DFT results

Task: estimate the PBEsol result for Co<sub>2</sub>AuCu (#123) (remark: without LO-TO splitting).
Answer: top optical phonon 244 cm-1

Task: estimate the PBEsol result for HfZrN (#65) (remark: without LO-TO splitting).
Answer: top optical phonon 567 cm-1

Q: What does r2SCAN give for Ag<sub>2</sub>CdPbTe<sub>4</sub> (#121)?
A: The density is 6.234 g/cm³, the mean distance to the nearest neighbour is 2.801 Å, the lattice constant a is 6.540 Å, the lattice constant c is 13.03 Å and the mean distance from the Pb site to its 4 nearest neighbours is 2.919 Å.

Q: What does r2SCAN give for ScZrNi4Ga2 (P-6m2) (on the lattice of LaZrNi4Ga2)?
A: The phonon-limited resistivity at 300 K is 33.9 μΩ cm.

Q: What does evGW0@r2SCAN give for NaMoAl<sub>2</sub>F<sub>6</sub> (#225) (constrained to the NaMoTl<sub>2</sub>F<sub>6</sub> lattice)?
A: The calculated band gap is 3.04 eV.

Q: What does PBEsol give for α-SnS (Pnma) (at 2 GPa)?
A: The lowest optical phonon at the zone centre (negative if imaginary) is 37.91 cm⁻¹, the mean lattice thermal conductivity at 300 K is 2.495 W/(m K) and the mean lattice thermal conductivity at 300 K with a single isotope of each element is 2.539 W/(m K).
In the lab, SnS (Pnma) at ambient pressure shows a thermal conductivity of 3.03 W/(m K) (single crystal, 298 K, lattice part, before Se alloying).

Q: What does r2SCAN give for YSH (#194) (constrained to the CeSH lattice) (remark: without LO-TO splitting)?
A: The top optical phonon is 954 cm-1.

Task: estimate the HSE06 result for ZnGaAlS<sub>2</sub>O<sub>2</sub> (#5) (biaxially strained by -2% in the (001) plane) (remark: without LO-TO splitting).
Answer: top optical phonon 731 cm-1